At the MS2 level, TaWMoN$_3$ (R3, No. 146) shows a density of states within about 0.4 eV of the Fermi level of 0.473 states/eV per atom.
At the PBEsol level, Ge substituting for Si in BaSi2 (P6/mmm) (1 in 24) (remark: doubtful: the cells may differ in a second way, such as a distortion that only some of them made, so their differences needn't come from the stated change) shows a density of states within about 0.4 eV of the Fermi level of 0.513 states/eV per atom.
At the BLYP level, ZrP2 (Pnma) shows a density of states within about 0.4 eV of the Fermi level of 0.179 states/eV per atom.
At the PBE level, RuRhO4 (P21/c) shows a density of states within about 0.4 eV of the Fermi level of 0.547 states/eV per atom.
According to PBEsol, substitutional B on the C site in ScNbCS (R3m, No. 160) (25% B doping) has a density of states within about 0.4 eV of the Fermi level of 0.398 states/eV per atom.
According to TPSS, the neutral Mg self-interstitial in ordered Cd$_{0.75}$Mg$_{0.25}$Se (R$\bar{3}$m, No. 166) (cell size N$_{atoms}$ = 32) has a density of states within about 0.4 eV of the Fermi level of 0.090 states/eV per atom.
According to PBEsol, substitutional Zn on the Al site in inverse perovskite Sc$_3$AlN (site fraction 1/7) has a density of states within about 0.4 eV of the Fermi level of 0.417 states/eV per atom.
According to WC, Ca$_4$InBi (P4mm, No. 99) (remark: doubtful) has a density of states within about 0.4 eV of the Fermi level of 0.686 states/eV per atom.
At the PBE level, Ti$_4$Fe$_3$Co (Im$\bar{3}$m, No. 229) shows a density of states within about 0.4 eV of the Fermi level of 0.593 states/eV per atom, a spin polarisation near the Fermi level of 28.84 %, a largest spin moment on one atom of 0.761 μB and an energy of mixing from TiFe and TiCo in the Pm-3m structure of 3.732 meV/atom.
According to rev-vdW-DF2, substitutional Sb on the Te site in ordered Hf$_{0.5}$Zr$_{0.5}$SeTe (P2/m, No. 10) (25% Sb doping) has a density of states within about 0.4 eV of the Fermi level of 0.315 states/eV per atom.
At the rev-vdW-DF2 level, bismuth at the tellurium position (site 2 of 4) in WTiMo₂Te₈ (Cm) (1 in 16) (remark: doubtful: the average over energy may be far from the value at the Fermi level itself, and can even change the other way) shows a density of states within about 0.4 eV of the Fermi level of 0.431 states/eV per atom.
At the PBE level, Hf4C3N (Cmmm) shows a density of states within about 0.4 eV of the Fermi level of 0.169 states/eV per atom.
At the PBEsol level, the neutral Te vacancy (next to 3 Cd and 3 Mg) in ordered Cd$_{0.2}$Mg$_{0.8}$Se$_{0.2}$Te$_{0.8}$ (R$\bar{3}$m, No. 166) (cell size N$_{atoms}$ = 30) shows a density of states within about 0.4 eV of the Fermi level of 0.141 states/eV per atom.
According to WC, substitutional Mo on the Nb site in L21 NbNi$_2$Al (site fraction 1/8) has a density of states within about 0.4 eV of the Fermi level of 0.700 states/eV per atom.
At the TPSS level, VMoCo$_2$Ni$_2$ (C2, No. 5) shows a density of states within about 0.4 eV of the Fermi level of 1.152 states/eV per atom.
According to PBE, a neutral Hf vacancy (next to 2 C and 4 N) in Hf3ZrCN3 (I4mm) (32-atom cell) has a density of states within about 0.4 eV of the Fermi level of 0.221 states/eV per atom.
According to r2SCAN, TiV$_3$O$_8$ (Cm, No. 8) has a density of states within about 0.4 eV of the Fermi level of 0.265 states/eV per atom, a spin polarisation near the Fermi level of 99.78 % and a largest spin moment on one atom of 0.915 μB.
At the PBE+D3(BJ) level, substitutional Cl on the Se site (next to 3 Ta) in TaMoSe$_4$ (P$\bar{6}$m2, No. 187) (site fraction 1/16) shows a density of states within about 0.4 eV of the Fermi level of 0.266 states/eV per atom.
At the LDA level, perovskite Ti$_3$AlC shows a density of states within about 0.4 eV of the Fermi level of 0.677 states/eV per atom.
At the r2SCAN level, substitutional Ag on the Au site (next to 6 In and 3 La) in LaAuIn (P$\bar{6}$2m, No. 189) (site fraction 1/9) shows a density of states within about 0.4 eV of the Fermi level of 0.523 states/eV per atom.
According to revTPSS, substitutional vanadium on the Mo site (site 1 of 3) in NbMo$_3$S$_8$ (Pmm2, No. 25) (site fraction 1/6) (remark: doubtful) has a density of states within about 0.4 eV of the Fermi level of 0.352 states/eV per atom.
At the revTPSS level, WSiC2 (P3m1) shows a density of states within about 0.4 eV of the Fermi level of 0.336 states/eV per atom.
At the PBEsol level, substitutional Al on the Ir site in honeycomb Na$_2$IrO$_3$ (25% Al doping) (remark: doubtful) shows a density of states within about 0.4 eV of the Fermi level of 0.443 states/eV per atom, a spin polarisation near the Fermi level of -29.60 % and a net spin moment of the cell of 3.118 μB.
At the r2SCAN+D3(BJ) level, substitutional As on the Se site (next to 3 Ta) in TaWS$_2$Se$_2$ (P3m1, No. 156) (12.5% As doping) shows a density of states within about 0.4 eV of the Fermi level of 0.340 states/eV per atom.
According to r2SCAN+D3(BJ), substitutional Sb on the S site (site 2 of 3) in PtSeS (P3m1, No. 156) (8.33% Sb doping) has a density of states within about 0.4 eV of the Fermi level of 0.173 states/eV per atom.
According to PBE, substitutional Sn on the Bi site (3-fold site) in alpha-Bi$_2$Pd (4.17% Sn doping) has a density of states within about 0.4 eV of the Fermi level of 0.450 states/eV per atom.
At the PBEsol level, a neutral O interstitial in Pt$_5$InP (P4/mmm, No. 123) (cell size N$_{atoms}$ = 28) shows a density of states within about 0.4 eV of the Fermi level of 0.324 states/eV per atom.
At the PBE level, substitutional Zn on the Cu site in CaCuP (P6$_3$/mmc, No. 194) (site fraction 1/8) (remark: doubtful) shows a density of states within about 0.4 eV of the Fermi level of 0.233 states/eV per atom.
At the PBEsol level, substitutional Cu on the Ru site in LaRu$_2$P$_2$ (I4/mmm, No. 139) (site fraction 1/10) shows a density of states within about 0.4 eV of the Fermi level of 0.559 states/eV per atom.
At the r2SCAN level, Ni4SiGe3 (P21/m) shows a density of states within about 0.4 eV of the Fermi level of 0.294 states/eV per atom.
At the PBE level, substitutional Zn on the Ni site in CaF2-type NiSi$_2$ (25% Zn doping) shows a density of states within about 0.4 eV of the Fermi level of 0.410 states/eV per atom.
According to r2SCAN, Mg$_6$CuSb (Amm2, No. 38) has a density of states within about 0.4 eV of the Fermi level of 0.308 states/eV per atom.